DFT results

We ran HSE06 on r2SCAN geometries on an O atom (bonded to 1 In and 3 Zn at 1.93 to 2.17 Å) in amorphous InGaZnO4 (cooled at 3 K/ps) (defect-free, quenched sample 8) (remark: such values missed their lab check; a learned potential made the glass) and found that its ¹⁷O C_Q is -1.85 MHz.
When an O atom (bonded to 2 In and 2 Zn; to 3 In and 1 Zn without the defect; 3.66 Å from the defect) at an O vacancy (charge 0; the missing O was bonded to 4 In; nearest metals In at 1.9 Å, In at 2.0 Å, In at 2.6 Å, In at 2.6 Å and In at 3.6 Å) in amorphous In-Ga-Zn oxide (In:Ga:Zn = 3:1:1) is calculated with LAK on r2SCAN geometries (remark: such values missed their lab check; a learned potential made the glass), the ¹⁷O C_Q is -2.21 MHz.
When an O atom (bonded to 4 In; 3.35 Å from the defect) at an O vacancy holding one H (charge -1; as H on metal; the missing O was bonded to 2 In and 2 Zn; nearest metals Zn at 1.8 Å, Zn at 1.9 Å, In at 2.1 Å, In at 2.5 Å and Zn at 3.6 Å) in a-InGaZnO (In:Ga:Zn = 4:2:3) is calculated with r2SCAN meta-GGA (remark: such values missed their lab check; a learned potential made the glass; it may ionize in a larger cell; metals trap two of the electrons, and in HSE06 such forms are almost never as stable as charge +1), the ¹⁷O C_Q is 3.03 MHz and the quadrupolar asymmetry parameter ηQ is 0.44.
We ran HSE06 on r2SCAN geometries on an O atom (bonded to 2 In and 1 Zn; 3.15 Å from the defect) at an O vacancy (charge 0; the missing O was bonded to 3 In and 1 Zn; nearest metals Zn at 1.7 Å, In at 1.8 Å, In at 2.2 Å, In at 2.6 Å and Zn at 3.5 Å) in a-InGaZnO (In:Ga:Zn = 2:1:1) (remark: such values missed their lab check; a learned potential made the glass) and found that its ¹⁷O C_Q is 6.69 MHz.
When an O atom (bonded to 2 In and 1 Ga; 3.73 Å from the defect) at an O vacancy (charge 0; the missing O was bonded to 4 In; nearest metals In at 1.7 Å, In at 2.3 Å, In at 2.6 Å, In at 2.7 Å and Ga at 3.4 Å) in a-InGaZnO (In:Ga:Zn = 10:1:1) is calculated with LAK on r2SCAN geometries (remark: such values missed their lab check; a learned potential made the glass; it may ionize in a larger cell), the ¹⁷O C_Q is 4.06 MHz.
We ran HSE06 on r2SCAN geometries on an O atom (bonded to 3 In and 1 Ga; 3.10 Å from the defect) at interstitial H (charge +1; as a hydroxyl; nearest metals In at 2.4 Å, In at 2.8 Å, In at 2.8 Å, In at 2.9 Å and Ga at 3.0 Å) in amorphous In-Ga-Zn oxide (In:Ga:Zn = 4:1:1) (remark: such values missed their lab check; a learned potential made the glass; the sign means little, as η is near 1) and found that its ¹⁷O C_Q is 2.67 MHz.
We ran LAK on r2SCAN geometries on an O atom (bonded to 1 In, 1 Ga and 1 Zn; 2.72 Å from the defect) at an O vacancy holding two H (charge 0; as two H on metals; the missing O was bonded to 2 In, 1 Ga and 1 Zn; nearest metals In at 1.6 Å, Ga at 1.8 Å, Zn at 2.7 Å, In at 3.3 Å and Ga at 3.8 Å) in a-InGaZnO (In:Ga:Zn = 1:3:2) (remark: such values missed their lab check; a learned potential made the glass; the structure isn't a minimum in HSE06; includes a lasting rearrangement of the glass) and found that its ¹⁷O C_Q is 4.14 MHz.
We ran r2SCAN meta-GGA on an O atom (bonded to 3 In and 1 Ga at 1.87 to 2.25 Å) in a-InGaZnO (In:Ga:Zn = 2:2:1) (melt-quench model no. 1, without defects) (remark: such values missed their lab check; a learned potential made the glass) and found that its ¹⁷O C_Q is -2.61 MHz and its quadrupolar asymmetry parameter ηQ is 0.81.
When an O atom (bonded to 1 Ga and 3 Zn; 3.64 Å from the defect) at an O vacancy (charge 0; the missing O was bonded to 2 In and 1 Ga; nearest metals Ga at 1.5 Å, In at 1.8 Å, In at 2.5 Å, Ga at 3.4 Å and Zn at 3.5 Å) in amorphous In-Ga-Zn oxide (In:Ga:Zn = 3:1:2) is calculated with HSE06 on r2SCAN geometries (remark: such values missed their lab check; a learned potential made the glass), the ¹⁷O C_Q is 0.93 MHz.